Calculated properties

low-density a-InGaZnO₄ (ρ = 5.24 g/cm³), O atom (bonded to 1 In, 1 Ga and 1 Zn; 3.48 Å from the defect) at an O vacancy holding one H (charge -1; as H on metal; the missing O was bonded to 1 In and 2 Zn; nearest metals In at 1.7 Å, Zn at 1.8 Å, Zn at 1.9 Å, Zn at 2.5 Å and Zn at 3.2 Å) / HSE06 on r2SCAN geometries (remark: such values missed their lab check; a learned potential made the glass; metals trap two of the electrons, and in HSE06 such forms are almost never as stable as charge +1) / electric quadrupole coupling constant C_Q of the O-17 nucleus 5.70 MHz